Simulation summary

LaCu$_{6}$In$_{6}$ [C2/m] by PBEsol → electronic density of states near the Fermi level (within about 0.4 eV) 0.275 states/eV per atom
BaPd2GeAs [I4/mmm], (100) surface, 8.8 Å film by PET-OMAD-S (machine-learned potential) → surface energy σ 0.93 J/m2
GaAl$_{2}$As$_{2}$Sb [Imm2], neutral $\mathrm{Va_{As}}$, supercell size: 30 atoms by LDA → calculated gap between the highest occupied and lowest unoccupied levels 0.000 eV
ordered W$_{0.25}$Mo$_{0.75}$Se$_{1.5}$Te$_{0.5}$ [Imm2], neutral $\mathrm{W_{Se}}$ (site 1 of 3), 24-atom supercell, referenced to the pure elements by rVV10 (remark: doubtful: it relaxed to a cell whose proportions differ from the given one's by over 8%) → formation energy 5.48 eV
ordered Cd$_{0.5}$Zn$_{0.25}$Hg$_{0.25}$Se$_{0.5}$Te$_{0.5}$ [Cm] by Stillinger-Weber (force field) → compression modulus 49 GPa
Ru$_{4}$PdSi$_{5}$ [P4/mmm] by r2SCAN → volume 12.7 Å³ per atom
Ca$_{2}$Ir$_{3}$RhP$_{4}$ [C222], $\mathrm{Te_{P}}$ (site 1 of 3), 1/12 substitution by r2SCAN → unit cell dimension a 5.897 Å, unit-cell parameter b 5.900 Å, cell length c 9.544 Å, avg. dopant–NN distance (4 neighbors) 2.514 Å, change in cell volume per atom 2.876 %
ordered Mg$_{0.5}$Cd$_{0.5}$SnO$_{3}$ [R3] by PBEsol+D3 (remark: doubtful: it includes the strain energy of another functional's geometry) → E$_{mix}$ (ref. CdSnO$_{3}$ and MgSnO$_{3}$, both R$\bar{3}$) 4.000 meV/atom